First-principles data

gas-phase ion-pair formation e⁻ + CF3COMe → CH3C(O)CF2⁺ + F⁻ + e⁻, parent molecule: 1,1,1-trifluoroacetone; ωB97M-V//ωB97X-D3(BJ) (remark: not checked against measurements); thermochemical threshold energy at 0 K: 10.26 eV
ion-pair dissociation channel e⁻ + ClNO2 → ClNO⁺ + O⁻ + e⁻ (gas phase, cation as loosely bound fragments); r2SCAN-D4//ωB97X-D3(BJ) (remark: not checked against measurements); thermochemical threshold energy at 0 K: 12.62 eV